DFT results

Compound  Space group  Case  Functional  Remark  Surface energy [J/m2]
monoclinic NbTe2  C2/m  (010) surface, 3.6 Å film  MACE-MPA-0 (machine-learned potential)  doubtful  0.35
TaTe4  P4/mcc  (110) surface, 13.8 Å film  PET-OMAD-S (machine-learned potential)  -  0.23
trigonal ordered Ga₀.₅Al₀.₅Sb  P3m1, #156  (11-20)-oriented surface, 4.3 Å thick  GGA-PBEsol  -  0.49
TaWMo  Fmm2  (110) surface, 6.6 Å film  GGA-PBE  -  3.27
monoclinic Hg₆SeTe₅  Cm, #8  (010)-oriented surface, 20.5 Å thick  GGA-PBEsol  -  0.19
trigonal ZrTa₂C₃  P-3m1, #164  (11-20)-oriented surface, 9.6 Å thick  LDA  doubtful: it includes the strain energy of another functional's geometry  3.70
potassium nitrate-IV  -  (010)-oriented surface, 5.3 Å thick  LDA  -  0.32
rhombohedral GaAlO₃  R-3, #148  (0001)-oriented surface, 17.7 Å thick  GGA-PBE  doubtful: it includes the strain energy of another functional's geometry  1.29